Calculated properties

According to DFT (PBEsol), Zn4As7P (P1) has a formation energy of -0.11 eV/atom.
According to r2SCAN+rVV10, HfTiTa2Se8 (P-1) has a formation energy of -1.16 eV/atom.
At the HSE06 hybrid DFT level, MgTl2SiTe3Se (Cm) shows a formation energy of -0.54 eV/atom.
At the r2SCAN meta-GGA level, KIrSe2 (R-3m) shows a formation energy of -0.77 eV/atom.
According to r2SCAN meta-GGA, W2IrRh5 (Amm2) has a formation energy of -0.30 eV/atom.
According to HSE06 hybrid DFT, Ti2TaNbC2 (P3m1) has a formation energy of -0.72 eV/atom.
At the r2SCAN+rVV10 level, Nb2Mo3S7Se3 (Cm) (remark: doubtful: it includes the strain energy of another functional's geometry) shows a formation energy of -1.07 eV/atom.
According to rVV10, a sheet of Ga2Te5 (C2/m) (1 layer) has a formation energy of -0.09 eV/atom.
At the DFT (PBEsol) level, Ta3WMo8 (Immm) shows a formation energy of -0.13 eV/atom.
At the DFT-LDA level, Mo5Pt4 (I4/mmm) (remark: doubtful: it includes the strain energy of another functional's geometry) shows a formation energy of -0.23 eV/atom.
According to r2SCAN+D3(BJ)-ATM, YIr2P2 (P4/nmm) has a formation energy of -1.13 eV/atom.
According to PET-MAD-S 1.6 (machine-learned potential), V3Si4Ge2 (C2) has a formation energy of -0.32 eV/atom.
At the rSCAN level, LaFeAl2O6 (R3) (remark: not the ground state; doubtful: it includes the strain energy of another functional's geometry) shows a formation energy of -3.00 eV/atom.
According to DFT-LDA, CsCN5O2 (Cc) (remark: doubtful: it includes the strain energy of another functional's geometry) has a formation energy of -0.56 eV/atom.
At the r2SCAN meta-GGA level, MnFe2Ga (Immm) shows a formation energy of -0.07 eV/atom.
At the PET-MAD-S 1.6 (machine-learned potential) level, CaCu2GeSe4 (I-42m) shows a formation energy of -0.74 eV/atom.
At the DFT (PBEsol) level, V3P (I-4) shows a formation energy of -0.72 eV/atom.
According to BEEF-vdW, Ni2AgCuIn8 (P422) (remark: doubtful: it includes the strain energy of another functional's geometry) has a formation energy of -0.02 eV/atom.
According to BEEF-vdW, BaSr3Ir4 (Pm) has a formation energy of -0.28 eV/atom.
At the MS1 level, UNCl (P4/nmm) (remark: doubtful: it includes the strain energy of another functional's geometry) shows a formation energy of -1.46 eV/atom.
At the r2SCAN+rVV10+SOC level, HfZr3V3N7 (R3m) (remark: doubtful: it includes the strain energy of another functional's geometry) shows a formation energy of -1.61 eV/atom.
According to DFT-LDA, Y2Ir3Rh (R-3m) has a formation energy of -0.81 eV/atom.
According to r2SCAN+rVV10, InGaSSe (R3m) (remark: doubtful: it includes the strain energy of another functional's geometry) has a formation energy of -0.69 eV/atom.
At the r2SCAN meta-GGA level, Cs2LiDyBr6 (P4/mmm) (remark: doubtful: it includes the strain energy of another functional's geometry) shows a formation energy of -2.16 eV/atom.